According to LDA, Ta_Hf (next to 6 Se) in HfSeTe (P6̄m2, #187) (1 of 8 replaced) has a density of states within about 0.4 eV of the Fermi level of 0.568 states/eV per atom.

According to PBE, MnS2 (Pnma) (remark: not the ground state) has a density of states within about 0.4 eV of the Fermi level of 0.573 states/eV per atom, a spin polarisation near the Fermi level of -25.33 % and a largest spin moment on one atom of 2.501 μB. Experimentally, MnS2 (Pa-3) has an ordered moment of 5 μB (for Mn, 4.2 K).

At the rev-vdW-DF2 level, Bi_Sn in ZrSnTe₄ (P3̄m1, #164) (1 of 4 replaced) shows a density of states within about 0.4 eV of the Fermi level of 0.462 states/eV per atom.

According to PBE, Co₄NiSi₁₀ (C2/m, #12) has a density of states within about 0.4 eV of the Fermi level of 0.292 states/eV per atom.

At the PBEsol level, HfZrTiN₃ (C2, #5) shows a density of states within about 0.4 eV of the Fermi level of 0.386 states/eV per atom.

At the rev-vdW-DF2 level, Bᵢ× in TaAs (P6̄m2, #187) (supercell of 36 atoms) shows a density of states within about 0.4 eV of the Fermi level of 0.241 states/eV per atom.

At the r²SCAN level, a neutral C interstitial in WMoN2 (P3m1) (32-atom cell) shows a density of states within about 0.4 eV of the Fermi level of 0.338 states/eV per atom.

According to PBEsol, Hf₃ZrC₂N₂ (I4/mmm, #139) has a density of states within about 0.4 eV of the Fermi level of 0.229 states/eV per atom.